Simulation summary

r²SCAN+D3(BJ)+SOC gives neutral Ir on the Y site (Ir_Y) in cubic SrYIr4 intermetallic in F-43m (24-atom cell) a DOS within ~0.4 eV of EF of 0.839 states/eV per atom.
HSE12s gives a neutral Ti monovacancy (V_Ti) (next to 6 N) in trigonal CGaNTi3 in P-3m1 (48-atom cell) a DOS within ~0.4 eV of EF of 0.281 states/eV per atom.
hybrid DFT (HSE06) gives Mg substituting for Ge (site 2 of 3) in IrGe4 in P3121 (1 in 24) a DOS within ~0.4 eV of EF of 0.214 states/eV per atom.
rVV10 gives Fe substituting for Sb (Fe_Sb) in rhombohedral Sb2Se2Te in R-3m (1 in 14) a M_tot per cell of 5 μB and a largest local spin magnetic moment μ_spin of 3.380 μB.
HSE12 predicts that a (0001) slab of TaNi3 intermetallic (about 13 Å thick, with Cu for the outermost Ni) has a DOS within ~0.2 eV of EF of 0.488 states/eV per atom.
DFT (r2SCAN) gives the (010) surface of Y4CuIn in P21/m (13.9 Å film) a WF of 2.68 eV.
DFT (r2SCAN) gives Ge substituting for Sb in ScPd6Sb in P4/mmm (1 in 4) a lattice constant a of 5.602 Å, a c-axis lattice parameter of 4.014 Å, a ⟨d⟩ from the doped site to its 12 NNs of 2.789 Å and a relative change in volume per atom of -1.036 %.
hybrid DFT (HSE06) predicts that a tetragonal CN4Ti5(110) slab in I4/mmm (8.4 Å film) has a WF of 2.82 eV.
DFT-PBEsol gives a neutral S monovacancy (V_S) in tetragonal iron cobalt sulfide (FeCo2S4) in I4_1/amd (28-atom cell) (remark: doubtful: the cell isn't fully relaxed) a DOS within ~0.4 eV of EF of 0.747 states/eV per atom, a DOS spin polarization near EF of -2.95 %, a M_tot per cell of 2.585 μB and a largest local spin magnetic moment μ_spin of 2.386 μB.
DFT-PBEsol gives a (110)-oriented surface of tetragonal cesium chromium telluride (Cs4CrTe4) in I-42m (15.9 Å film) an EA of 3.00 eV.
r²SCAN+SOC predicts that a L21 Cu2InY(110) slab (4.6 Å film) (remark: doubtful: it includes the strain energy of another functional's geometry) has a surface energy of 1.25 J m⁻².
vdW-DF predicts that Li substituting for Ca (Li_Ca) in orthorhombic calcium copper oxide (CaCu2O3) in Pmmn (1 in 8) (remark: doubtful: it includes the strain energy of another functional's geometry) has an energy of substitution of 3.27 eV.
hybrid DFT (HSE06) predicts that a (11-20)-oriented surface of trigonal yttrium gallium germanide (YGaGe) in P3m1 (8.2 Å film) has a DOS within ~0.2 eV of EF of 0.353 states/eV per atom.
PET-OMAD-S (machine-learned potential) predicts that a neutral N vacancy (site 2 of 3) in Hf3CN2 in P4/mmm (48-atom cell, from the pure elements) has a formation energy E_f of 3.58 eV.
DFT-PBEsol gives monoclinic In2La2Se5TeZn2 in Pm a harmonic average of the effective mass of holes over crystal directions of 0.800 m_0, a Hill-averaged shear modulus GH of 15.38 GPa, a VRH-averaged elastic modulus E of 38.23 GPa, a largest normal-mode wavenumber at the simulation cell's Brillouin-zone center of 214.2 cm⁻¹, a formation energy referenced to the P21/m phases of LaInZnTe3 and LaInZnSe3 of 6.302 meV per atom and a VRH Poisson's ratio of 0.242.
MACE-MPA-0 (machine-learned potential) gives orthorhombic RhPdAu7 intermetallic in Imm2 a volume of 17.3 Å^3/atom.